DFT results

| Crystal | Space group | System | Functional | Remark | Result |
|---|---|---|---|---|---|
| O vacancy near the interface of HfO2/SiO2 on Si(001) | - | 1.8 Å into the amorphous HfO2 from interface 3, the second SiO2/HfO2 interface, bonded to 3 hafnium atoms | TASK | one site in one model; one charge is only metastable; the same calculation in HSE06 missed its lab check | E_t − E_v (+1/0), Si 1.08 eV |
| Zn-precovered Rh(111) (15.9 Zn per nm²) with adsorbed RhCl(PF3)2 | - | lateral cell area: 1.57 nm² | RPBE//rev-vdW-DF2 | the same calculation in rev-vdW-DF2 missed its lab check on clean surfaces; it may split as it lands | chemisorption or physisorption energy (negative if bound) -1.15 eV; ΔE_ads relative to the clean surface (positive = weaker adsorption) 0.33 eV |
| hydroxylated monoclinic HfO2(-111) slab carrying 2.3 terminal OH groups, 2.3 bridging OH groups and 2.3 H2O molecules per square nanometer of surface | - | N atom (in C9H17N2Zr; bonded to 2 C and Zr; N-C 1.44 Å, N-Zr 2.08 Å) of the adsorbed product of the step O-H* + ZrCp(NMe2)3 → O-Zr(C5H5)(NMe2)2* + HNMe2, adsorption density 0.76 nm⁻² | r2SCAN ΔSCF on r2SCAN+rVV10 geometries | its lab check passed, but had no case like this; the product may have lower forms | N 1s core ionization energy (relative to the vacuum level of the surface with no adsorbate, calibrated using one experimental peak) 402.29 eV |
| zinc-blende GaSb | - | (Be_Ga–Ga_Sb) defect complex, charge -1, C3v symmetry, local vibrational mode: the highest of 2 found about its light atoms, 2-fold degenerate | DFT-r2SCAN | - | fraction of the mode's kinetic energy localized on the defect's Be atom 0.95 |
| Ta–O bond cleavage in TaO(OH)2-OTaO(OH)2 (a cluster model of Ta2O5) by H3PO4 in aqueous solution | - | 3 additional explicit water molecules, 1 M etchant, pathway in which the metal first binds the incoming group | ωB97M-V/SMD//B3LYP-D4 | this method missed its lab check; includes the metal's uptake of water; the metal may hold too few waters; forms with a further bridge, which can be much lower, were left out | free-energy difference at 25 °C (first intermediate, with the bond intact and a non-water entering group attached to the metal, minus separated reactants) -125.6 kJ/mol; ΔG‡(TS2, H transfer) measured from the separated reactants at 25 °C -91.8 kJ/mol |
| ZnTe | F-43m | P on Te's site, charge -1, Td symmetry, atom: the defect's P, with 4 Zn as neighbours | DFT-r2SCAN | - | single-atom spring constant k_max along the stiffest direction with all other atoms clamped 11.0 eV/Å²; second-largest eigenvalue of the single-atom Hessian (all other atoms frozen) 11.0 eV/Å²; on-site force constant along the softest direction (all other atoms fixed) 11.0 eV/Å² |
| monoclinic Ga2O3 | - | (Al_Ga–Be_Ga) defect complex, charge state 0, total spin 1/2, Ga sites with CN = 4 (avg. Ga–O 1.84 Å) and CN = 6 (avg. 2.00 Å), point group ≈ C1 | PBEsol on HSE06 geometries | - | total aluminum spin population 0.00 electrons; total beryllium spin population -0.01 electrons; total gallium spin population -0.01 electrons; total oxygen spin population 1.02 electrons |
| an interstitial O2 molecule in amorphous In-Ga oxide (In:Ga = 3:1) | - | mean over sites beside voids | HSE06 (relaxed in HSE06) | a learned potential made the glass; not checked against measurements, and a related check on crystals missed | E_CBM - E(0/-) 0.60 eV; E_CBM - E(-/2-) 0.26 eV |
| 4H-SiC | - | (Al_Si–Mg_Si) defect complex, 4H polytype, charge 0, spin 3/2, on the hexagonal site of Si and the quasi-cubic site of Si, about Cs symmetry, nucleus: Si with 4 C at 1.86 to 1.89 Å, 3.69 Å from the atom with the most spin, mean of 2 alike | DFT-HSE06 | the isotropic part lacks core polarization | ²⁹Si isotropic hyperfine coupling constant 8.97 MHz; anisotropic ²⁹Si hyperfine constant b (A∥ = a + 2b) -0.46 MHz |
| clean Pt(111) | - | reaction ZnEt* → Zn* + Et* (further dissociation; following ZnEt2 → ZnEt* + Et*; the grafted Zn is bonded to three Pt of the surface), lateral cell area of 1.07 nm² | r2SCAN+rVV10 | its electronic state is in doubt | d(Zn–C) at the TS (bond cleaved) 2.08 Å; lower bound on the magnitude of the imaginary frequency at the transition state 200 1/cm |
| amorphous phase of In-Ga-Zn-O with 3:2:1 cation stoichiometry | - | O atom (bonded to 1 In and 2 Ga; 2.81 Å from the defect) at an O vacancy with one H 2.8 Å away (charge -1; as H on metal; the missing O was bonded to 4 In; the metals nearest to the vacant site are In at 1.7 Å, In at 2.0 Å, In at 2.2 Å, In at 2.4 Å and Ga at 3.4 Å) | HSE06 on r2SCAN geometries | such values missed their lab check; a learned potential made the glass; it may ionize in a larger cell; metals trap two of the electrons, and in HSE06 such forms are almost never as stable as charge +1 | nuclear quadrupole coupling constant C_Q of ¹⁷O 5.13 MHz |
| amorphous In2O3 | - | O atom (bonded to 3 In; to 4 In without the defect; 3.37 Å from the defect) at an O vacancy (charge 0; the missing O was bonded to 4 In; nearest metals In at 2.0 Å, In at 2.2 Å, In at 2.5 Å, In at 2.5 Å and In at 3.4 Å) | LAK on r2SCAN geometries | such values missed their lab check; a learned potential made the glass; it may ionize in a larger cell | nuclear quadrupole coupling constant C_Q of ¹⁷O 4.85 MHz |
| an As vacancy near the interface of Al2O3 on Ga-terminated GaAs(001) | - | 4.7 Å into the GaAs from interface 1, the upper cation-terminated (001) face of GaAs against Al2O3, at a site bonded to 4 Ga | TASK | one site in one model; a nearby site is lower; a lower state of another sort isn't counted; the same calculation in HSE06 missed its lab check | spacing of the (q/q−1) and (q+1/q) charge transition levels, U_eff = ε(q/q−1) − ε(q+1/q), at q = +2 -0.44 eV |
| Ag at the Σ3 (112)[1-10] twin (coherent, symmetric tilt) in bcc W | - | sitting substitutionally on W positions, solute excess counted as 2.71 solute atoms per nm² | LAK + Landauer transport | the same calculation in r2SCAN missed its lab check on pure metals' clean boundaries; may not be converged | solute contribution to the specific grain boundary resistance 0.54 fΩ m²; resistance–area product (RA) 1.64 fΩ m²; average probability of electron reflection 54.6 %; Landauer conductance per unit area 0.3321 ×10¹⁵ S/m² |
| a shorted capacitor of polar (Pca21) Hf0.5Zr0.5O2 (111) between Pt(111) electrodes | - | 6 cation planes thick, ordered alloy, fcc Pt strained to fit the film, abrupt single-domain model, polarization counted from cubic fluorite, with Al in place of all the outermost cations and 1/2 O removed for each outermost cation at its top interface, polarized toward the top interface | PBEsol on r2SCAN+rVV10 geometries | not checked against measurements; an electrode reconstructed; an electrode reconstructed in the reference capacitor | top-interface CBO shift from the stoichiometric-interface value 0.46 eV |
| ligand-exchange pathway from SiHCl3 + SnCl4 to SiCl4 + SnHCl3 in the gas phase | - | - | transition-state theory with Eckart tunneling on PBE0-D3(BJ)//ωB97X-D3(BJ) | not checked against measurements | log10(k_∞/cm³ molecule⁻¹ s⁻¹) at 100 °C -33.8; log10(k_∞/cm³ molecule⁻¹ s⁻¹) at 200 °C -29.8; log10(k_∞/cm³ molecule⁻¹ s⁻¹) at 300 °C -27.3; log10(k_∞/cm³ molecule⁻¹ s⁻¹) at 400 °C -25.4 |